tetragonal TaPt (No. 123) was studied in HSE06 (remark: without LO-TO splitting), where its maximum zone-center phonon frequency (no LO-TO splitting) equals 162 cm⁻¹.
trigonal Mg3CdZn4Te8 (No. 156) was studied in PBEsol (remark: without LO-TO splitting), where its maximum zone-center phonon frequency (no LO-TO splitting) equals 289 cm⁻¹.
tetragonal CsSnCl3 (No. 140) (lattice fixed to that of CsSnBr3) was studied in PBEsol0 (remark: without LO-TO splitting), where its maximum zone-center phonon frequency (no LO-TO splitting) equals 211 cm⁻¹.
monoclinic PbCd4Te2Se3 (No. 8) was studied in PBEsol (remark: without LO-TO splitting), where its maximum zone-center phonon frequency (no LO-TO splitting) equals 195 cm⁻¹.